Calculated properties

According to a mean-field microkinetic model on r²SCAN+rVV10//rev-vdW-DF2 (worse than guessing on published processes), thermal NiSi ALD on Ni/Si-terminated NiSi(111) using the pulse sequence Ni(iPr-dad)2/Si2Cl6/H2 (doses: 10 Pa for 2 s then 100 Pa for 10 s then 100 Pa for 10 s, with 5 s purges, iPr-dad: 1,4-diisopropyl-1,4-diazabutadiene) (remark: this model missed its lab check; growth from the precursor alone may be false; the model has no sink for the precursor's carbon, so any that stays limits growth; self-limited growth, off the film's composition, with solid C favoured; not yet steady) has a net Ni growth per cycle at 400 °C of 0.34 atoms/nm² and a net Si growth per cycle at 400 °C of 0.00 atoms/nm².
According to RPBE//rev-vdW-DF2, NH2* + O* → NH* + OH* on Al/Cu-terminated η2-CuAl(001) (b < c < a setting) has an activation energy relative to the separately adsorbed reactants of 1.14 eV.
According to r²SCAN + T-matrix and Boltzmann transport, La on In's site in wurtzite InN in P63mc (neutral, 1e20 defects/cm³) (remark: this method missed its lab check) has an average defect scattering rate of 0.5 THz phonons from mass contrast alone of 0.00091 ns⁻¹, an average defect scattering rate of 1 THz phonons from mass contrast alone of 0.016 ns⁻¹, an average defect scattering rate of 1.5 THz phonons from mass contrast alone of 0.094 ns⁻¹, an average defect scattering rate of 2 THz phonons from mass contrast alone of 0.42 ns⁻¹, an average defect scattering rate of 3 THz phonons from mass contrast alone of 3.7 ns⁻¹ and an average defect scattering rate of 4 THz phonons from mass contrast alone of 3.4 ns⁻¹.
According to PW6B95-D3(BJ)//ωB97X-D3(BJ), the reactant complex of the gas-phase ligand exchange TiH2I2 + BH3 → TiH3I + BH2I (singlet) (remark: not checked against measurements) has a relative enthalpy ΔH at 298 K (isolated reactants taken as zero) of -241.7 kJ/mol.
According to r²SCAN+rVV10, the reaction Ge-S + HCl → Ge-Cl + H-S of one molecule with one Ge-S bond in GeS2 glass (one bond chosen as representative, 2.21 Å long, coordination 4 S at the attacked Ge and 2 Ge at the leaving S, angle at that S 98°) (remark: a learned potential made the glass) has a zero-point correction ΔE_ZPE for the intact molecule adjacent to the bond before reaction (vs. isolated molecule and pristine glass) of 0.05 eV.
At the rev-vdW-DF2 level, an ordered monolayer of the carboxylic acid C19H38O2 (R-COOH → RCOO* + ½ H2, R = octadecyl) on adsorbate-free Re(0001) surface (grafting density 3.81 molecules/nm², 1 per simulation cell) (remark: this kind of calculation missed its lab check) shows a ML thickness (top atom of uncoated substrate to top atom of film, leaving out H) of 18.3 Å.
According to transition-state theory on rev-vdW-DF2//r²SCAN+rVV10, the reaction O-GaEt2* + H2O2 → O-GaEt(OEt)* + H2O (oxidant's insertion; following O-H* + GaEt3 → O-GaEt2* + C2H6; the grafted Ga is bonded to one O and one OH of the surface) on hydroxyl-covered β-Ga2O3(010) surface bearing 5.8 terminal and 5.8 bridging OH groups nm⁻² (A = 1.37 nm² per surface cell) (remark: not checked against measurements; a higher saddle may lie on the way; a lower path may exist; a structure isn't fully relaxed; the barrier may be largely the molecule's release from another site) has a log₁₀ of the first-order rate constant for reaction from the adsorbed state, in s⁻¹, at 400 °C of 5.8.
At the harmonic transition-state theory on rev-vdW-DF2 level, CH3CH2I(ad) → C2H5(ad) + I(ad) on EtCp/Ru(0001) (EtCp precoverage 1.9 × 10¹⁴ cm⁻²) (in-plane cell area 1.59 nm²) (remark: this method missed its lab check on clean surfaces' barriers; further bonds break past the saddle) shows a base-10 logarithm of the forward reaction rate constant in s⁻¹ at 200 °C of 11.8, a base-10 logarithm of the forward reaction rate constant in s⁻¹ at 300 °C of 12.0, a base-10 logarithm of the forward reaction rate constant in s⁻¹ at 400 °C of 12.2 and a base-10 logarithm of the per-site reverse rate constant in s⁻¹ at 300 °C and unit coverages of 0.7.
At the HSE06 level, Cl on O's site in amorphous Ga-Zn oxide (Ga:Zn = 1:5) (at an O site originally bonded to Zn at 1.90 Å, Zn at 1.95 Å, Zn at 1.99 Å, Zn at 2.06 Å) (remark: a learned potential made the glass; not checked against measurements; one site in one model) shows a Fermi level, counted upwards from the conduction band minimum, at which the ion takes two electrons and parts into a neutral O vacancy and a distant ion (charge +1) of 0.34 eV.
According to HSE06//r²SCAN+rVV10, tetragonal SrTiO3(001) (SrO termination), clean at the outset, after O→F exchange of 5.0 O per nm² with 2 F per O removed (surface area of 1.21 nm² per cell) (remark: a rebuilt layer, which a real surface needn't reach) has a surface-modification-induced change in vacuum level relative to the electrostatic potential at the slab center of 2.09 eV.
According to ωB97M-V/SMD//B3LYP-D4, W-O bond breaking by H2O in the water-solvated WO2(OH)-OWO2OH cluster model of WO3 (no extra explicit waters, [etchant] = 1 mol/L, by hydrolysis) (remark: this method missed its lab check; the metal has fewer neighbors than in many solids, so may react far more easily than its film; the metal may hold too few waters; ωB97M-V's barriers on metals are below measured ones; forms with a further bridge, which can be much lower, were left out) has a ΔG‡(25 °C, largest rise from reactants or any earlier minimum) of 25.5 kJ/mol and a common logarithm of the transition-state theory (TST) rate per bond per second in pure water at 25 °C of 8.3.
At the harmonic transition-state theory on rev-vdW-DF2 level, the fragmentation of surface-bound RuH2(PF3)4 into RuH2(PF3)3 and PF3 adsorbates on Al-terminated RuAl(100) after preadsorption of 13.6 × 10¹⁴ H atoms/cm² (in-plane cell area 1.61 nm²) (remark: this method missed its lab check on clean surfaces' barriers; any barrier to entering the layer is left out; only an estimate, as no saddle converged; may be too fast, as any rise to the separated fragments isn't counted) shows a log10 of the probability of reaction per impinging gas molecule at 300 °C, provided the layer does not block it of 0.0.